DFT results

## scandium fluoride (ScF3) (No. 221), substitutional Ti impurity at the Sc site (Ti_Sc)
r2SCAN with HSE06 band edges results
E(0/1+) - E_VBM: 5.61 eV
E_CBM - E(0/1+): 3.19 eV
E(1-/0) - E_VBM: 7.68 eV
E_CBM - E(1-/0): 1.12 eV

## Si-I, Sb–H defect pair (Sb_Si–H_i)
HSE06 results
E(0/2+) - E_VBM: 0.06 eV
E_CBM - E(0/2+): 1.09 eV

## K2LiInAs2 (Cmce), K vacancy, site 8e at 0.25 0.18 0.25
r2SCAN+rVV10 with HSE06 band edges results
E(1-/0) - E_VBM: 0.07 eV
E_CBM - E(1-/0): 1.35 eV

## BaSO4 (Pnma), K on Ba's site
DD-RSH-CAM results
remark: further charges may be stable
E(1-/0) - E_VBM: 2.19 eV
E_CBM - E(1-/0): 8.47 eV

## gallium aluminum phosphide (GaAlP2) (No. 115), substitutional Mg impurity at the Ga site (Mg_Ga)
DD-RSH-CAM results
E(1-/0) - E_VBM: 0.06 eV
E_CBM - E(1-/0): 2.34 eV

## Tl3BS3 (No. 11), Tl on the S site (Tl_S), site 2e at 0.33 0.25 0.57
HSE06 results
remark: further charges may be stable
E(1+/3+) - E_VBM: 1.09 eV
E_CBM - E(1+/3+): 0.67 eV
E(1-/1+) - E_VBM: 1.58 eV
E_CBM - E(1-/1+): 0.18 eV

## monoclinic ZrO2, Ga–Mg defect pair (Ga_Zr–Mg_Zr)
r²SCAN results
remark: the host may rearrange around Ga_Zr–Mg_Zr(0); the host may rearrange around Ga_Zr–Mg_Zr(-1)
E(1-/0) - E_VBM: 0.27 eV

## calcium lanthanum silver telluride (CaLaAgTe3) (No. 11), substitutional Sr impurity at the Ag site (Sr_Ag)
r2SCAN+rVV10 with HSE06 band edges results
E(0/1+) - E_VBM: 1.23 eV
E_CBM - E(0/1+): 0.02 eV

## cadmium zinc telluride (CdZnTe2) (No. 8), substitutional Al impurity at the Zn site (Al_Zn), site 2a at 0.75 0 0.42
HSE06 results
E(0/1+) - E_VBM: 1.82 eV
E_CBM - E(0/1+): 0.02 eV

## Ca2VO4Cl (No. 57), substitutional Si impurity at the vanadium site (Si_V)
r2SCAN with HSE06 band edges results
remark: further charges may be stable
E(1-/0) - E_VBM: 1.63 eV
E_CBM - E(1-/0): 3.30 eV

## Mg6SnO8 (Fm-3m), O vacancy, site 24e at 0.24 0 0
r2SCAN with HSE06 band edges results
remark: further charges may be stable; The perfect crystal gains by a distortion that a defect or a carrier set off in another calculation, so it is probably unstable at 0 K, and these numbers are for the undistorted form
E(1+/2+) - E_VBM: 2.19 eV
E_CBM - E(1+/2+): 3.38 eV
E(0/1+) - E_VBM: 2.84 eV
E_CBM - E(0/1+): 2.73 eV

## C4H4CaO6 (C2/c), C vacancy, site 8f at 0.17 0.19 0.78
r2SCAN+rVV10 with HSE06 band edges results
remark: further charges may be stable
E(0/2+) - E_VBM: 1.44 eV
E_CBM - E(0/2+): 4.87 eV

## bulk Janus 2H-MoSeS, native Se interstitial (Se_i)
HSE06 results
E(2-/0) - E_VBM: 1.33 eV
E_CBM - E(2-/0): 0.03 eV

## AcSF (No. 129), substitutional Cl impurity at the S site (Cl_S)
HSE06 results
E(0/1+) - E_VBM: 2.89 eV
E_CBM - E(0/1+): 0.02 eV

## MgSiO3 perovskite, interstitial H atom (H_i)
DD-RSH-CAM results
E(1-/1+) - E_VBM: 7.36 eV
E_CBM - E(1-/1+): 2.52 eV

## bismuth indium sulfide (BiInS3) (No. 62), vacancy on the S sublattice (V_S), site 4c at 0.5 0.25 0.12
DD-RSH-CAM results
remark: further charges may be stable
E(0/2+) - E_VBM: 1.98 eV
E_CBM - E(0/2+): 0.30 eV